First-principles data

RPBE//rev-vdW-DF2 run on fragmentation of adsorbed SiH3OCH(CH3)2 into CH3CH(CH3)O and SiH3 adspecies on Si-terminated TiSi2(111), Strukturbericht C54 (remark: a lower path, on which other bonds change too, may exist; the barrier may be too low, as DFT didn't follow the whole path; DFT didn't follow the whole path; the reactant is unbound in this method, so this means little) finished: activation barrier from the adsorbed reactant = 1.08 eV
RPBE//rev-vdW-DF2 run on surface reaction Ti(CH3)F3_ads → TiF3_ads + CH3_ads on Al3Ti(110), Al termination finished: activation barrier from the adsorbed reactant = 0.83 eV
optB88-vdW//rev-vdW-DF2 run on dissociation of adsorbed SiI2 into SiI* and I* on Si-terminated t-MoSi2(112) (tetragonal) (remark: the same calculation in rev-vdW-DF2 missed its lab check; a pose with a barely broken bond is lower) finished: activation barrier from the adsorbed reactant = 0.05 eV
rev-vdW-DF2 run on CH3C(C)CCH2* dissociation into CH3CC* and CH2C* on Ru(0001) (remark: this method missed its lab check) finished: activation barrier from the adsorbed reactant = 0.90 eV
RPBE//rev-vdW-DF2 run on fragmentation Ta(CH3)2Cl(a) → Ta(CH3)Cl(a) + CH3(a) on (10-11)-oriented ε-TaN with nitrogen termination finished: activation barrier from the adsorbed reactant = 0.24 eV
RPBE//rev-vdW-DF2 run on the reaction cyclo[CCH(O)CHCH2CHCH]* → cyclo[CCH(O)CHCHCHCH]* + H* on Ir(211) finished: activation barrier from the adsorbed reactant = 0.65 eV
rev-vdW-DF2 run on SiF(CH3)3* dissociation into SiF(CH3)2* and CH3* on Mo(110) (remark: this method missed its lab check; a lower path, on which other bonds change too, may exist) finished: activation barrier from the adsorbed reactant = 1.49 eV, energy of the transition state relative to the gas-phase reactant = 0.95 eV
r²SCAN+rVV10//rev-vdW-DF2 run on elementary step SiBrCl3* + * → SiBrCl2* + Cl* on TaSi2(10-12) with Si termination (remark: the same calculation in rev-vdW-DF2 missed its lab check) finished: activation barrier from the adsorbed reactant = 0.54 eV, energy of the transition state relative to the gas-phase reactant = 0.09 eV
optB88-vdW//rev-vdW-DF2 run on reaction Ti(N(CH3)2)Cp(NH)* → Ti(HN(CH3)2)CpN* on N/Ti-terminated TiN(100) (remark: the same calculation in rev-vdW-DF2 missed its lab check; further bonds break past the saddle) finished: activation barrier from the adsorbed reactant = 2.40 eV
RPBE//rev-vdW-DF2 run on cleavage of hydrogen from surface-bound CH3CH(CH3)NH2, with CH3CH(CH3)NH and H both staying adsorbed, on θ-CuAl2(001) terminated by aluminum finished: activation barrier from the adsorbed reactant = 0.98 eV, energy of the transition state relative to the gas-phase reactant = 0.45 eV
RPBE//rev-vdW-DF2 run on the reaction Rh(CH2CHCH)(CO)2* → Rh(CO)2* + CH2CHCH* on Rh(211) finished: activation barrier from the adsorbed reactant = 0.37 eV
rev-vdW-DF2 run on reaction cyclo[C(CH2CH3)CH2CH2CHCH]* → EtCpH* + H* on Al/Co-terminated CoAl(110), EtCpH: 1-ethylcyclopentadiene (remark: this method missed its lab check) finished: activation barrier from the adsorbed reactant = 0.45 eV
rev-vdW-DF2 run on *C2H5 → *CH3 + *CH2 on the Si-terminated (112) facet of tetragonal-phase WSi2 (remark: this method missed its lab check) finished: activation barrier from the adsorbed reactant = 2.48 eV
RPBE//rev-vdW-DF2 run on the reaction CH3C* → CH2C* + H* on Cu(111) finished: activation barrier from the adsorbed reactant = 1.36 eV
optB88-vdW//rev-vdW-DF2 run on reaction SiOC(CH3)(CHC(CH3)(O))* → acac* + Si* on Ni/Si-terminated NiSi(010) (axes b < a < c), acac: acetylacetonate (remark: the same calculation in rev-vdW-DF2 missed its lab check) finished: activation barrier from the adsorbed reactant = 0.99 eV
optB88-vdW//rev-vdW-DF2 run on C2H5* dissociation into CH3* + CH2* on the silicon-terminated (210) surface of TiSi (b < c < a setting) (remark: the same calculation in rev-vdW-DF2 missed its lab check) finished: activation barrier from the adsorbed reactant = 1.45 eV